Q: What does DD-PBE0 on HSE06 geometries give for Rh on Si's site in 4H-SiC (P63mc) (4H polytype, charge 0, spin 1/2, on the hexagonal site of Si, about Cs symmetry, nucleus: C with 3 Si at 1.84 to 1.85 Å and 1 Rh at 2.06 Å, 2.06 Å from the atom with the most spin)?
A: The ¹³C isotropic hyperfine parameter a_iso is 42.9 MHz, the ¹³C anisotropic hyperfine parameter b (A∥ = a + 2b) is 16.7 MHz and the atomic spin population (Voronoi partitioning) is 0.183 electrons.